Computed values

1. O-precovered Ru(0001) (0.25 ML, hcp sites, 2×2), C atom (in C10H9Ru; bonded to H, 2 C and Ru; one of 8 alike) of the adsorbed product of the step RuCp2 → C10H9Ru* + H* (RuCp2 dissociates at a C-H bond of a ring), coverage 0.99 per nm²: r2SCAN on r2SCAN+rVV10 geometries (remark: the product may have lower forms; the hole is probably overscreened in this small cell; a charge-transfer final state, so the main line may lie higher) q_Bader(C) with the core hole (hole charge included) -1.22 e, adsorbate Bader electron gain in the core-hole state (overstates charge transfer) 0.57
2. Re(C5H5)(CO)3 in solid form, molecular crystal, space group P21/c, 4 formula units per primitive cell, hypothetical packing copied from the Mn analogue: r2SCAN+rVV10//rev-vdW-DF2 (remark: the same calculation in rev-vdW-DF2 missed its lab check on differences between like compounds; melting and decomposition are ignored; a very soft mode may overstate the entropy and pressure) log10(p_vap/Pa) at 25 °C -1.1, log10(p_vap/Pa) at 75 °C 1.2, log10(p_vap/Pa) at 125 °C 3.0, T_sub at a vapor pressure of 1 Torr 372 K
3. alpha-quartz SiO2 [P3221], C on Si's site next to N on O's site, charge 0, C1 symmetry, local vibrational mode: the highest of 4, in a phonon gap: r2SCAN meta-GGA fractional contribution of the defect's carbon atom to the kinetic energy of the mode 0.52, fractional contribution to the mode's kinetic energy from the larger contributor of 2 oxygen atoms 1.40 Å from the defect's carbon 0.17, mode kinetic energy fraction on O at 1.40 Å from the defect C atom (lower value of 2 such neighbors) 0.07, vibration angle of the defect's C atom with respect to the c-axis 55 deg
4. the aqueous cleavage of the Si-N bond of Si(CH2SiH3)(OH)2-NHSiH3 (a cluster model of SiCN) by water (helped by H3PO4), 3 further explicit waters, etchant at 1 mol/L, associative path: r2SCAN-D4/SMD//B3LYP-D4 (remark: this method missed its lab check; in ωB97M-V/SMD it lies below a neighboring minimum, so is no barrier from that side) TS2 free energy referenced to the free reactants (H-transfer step, T = 25 °C) 16.9 kJ mol⁻¹
5. Nb2N [P-31m], Ru on Nb's site, rich limits set by the pure elements or spontaneous vacancies, ignoring other compounds: r2SCAN meta-GGA (remark: not checked against measurements) solution energy of Ru under Nb-rich conditions, relative to bulk Ru 2.16 eV, solution energy of Ru under N-rich conditions, relative to bulk Ru 0.58 eV
6. Al0.83Sc0.17N with 16.7% cation-site La doping in the layered-hexagonal (h-BN-type) phase, layers held planar, stress-free, one quasi-random Al32Sc8La8N48 cell: r2SCAN+rVV10 average QTAIM atomic charge of Al 2.49 e, average QTAIM atomic charge of La 1.79 e, average QTAIM atomic charge of Sc 1.88 e, average QTAIM atomic charge of N -2.27 e
7. O adatom on the Al-terminated Al3Ta(110) surface, 1.4 O atoms/nm², most stable site: BEEF-vdW on rescaled rev-vdW-DF2 geometries (remark: the same calculation in rev-vdW-DF2 missed its lab check on pure metals) O adsorption energy E_ads referenced to gas-phase H2O minus H2 (negative values are exothermic) -1.53 eV
8. α-PbO2-type TiO2 with 2 Lu for Ti and 1 O vacancy in 8 formula units, lowest arrangement found, stress-free, space group P1: r2SCAN+rVV10 (remark: not checked against measurements; the α-PbO2-type cell is probably only metastable; the α-PbO2-type cell is partly reconstructed; the α-PbO2-type cell's phonons weren't tested) average Ti bond length 1.929 Å, effective coordination number (ECoN) of Ti 5.3, average Lu bond length 2.236 Å, effective coordination number (ECoN) of Lu 6.7
9. the gas-phase dissociative electron attachment e⁻ + SiH2(SiMe3) → SiH2⁻ + SiMe3: ωB97M-V//ωB97X-D3(BJ) (remark: not checked against measurements) thermodynamic threshold energy at 0 K 1.48 eV
10. otherwise H-covered Si(001)-2×1, band of the rock of SiH2 bonded to two Si (one mode per cell) at the reacting site before the step Cl* + H* → HCl(g) (with one atom from each of two neighbouring top atoms that aren't dimerised (SiH-Cl and SiH-H); each site atom also has an outer H), 2.4 nm² cell: rev-vdW-DF2 (remark: not checked against measurements; less sure, as it couples to atoms that were held) surface-normal component of the infrared intensity per cell 0.0 km/mol
11. Si–H bond breaking by F⁻ attack on SiH(GeH3)2-H in water (cluster model for SiGe), 3 further explicit waters, etchant at 1 mol/L, associative path: ωB97M-V/C-PCM//B3LYP-D4 (remark: this method missed its lab check) maximum Gibbs energy rise from the reactants or any minimum to a later transition state at 25 °C 119.6 kJ mol⁻¹, common logarithm of the transition-state theory (TST) rate per bond per second in 1 molar etchant at 25 °C -8.2
12. V_O + NH complex near the a-HfO2/a-In2O3 interface, 2.4 Å into the amorphous In2O3 from interface 1: HSE06 hybrid DFT (remark: one site in one model; the passivant doesn't stay bonded at the defect; this method missed its lab check) A_iso(14N) of the atom with the highest spin population, q = +1 21.9 MHz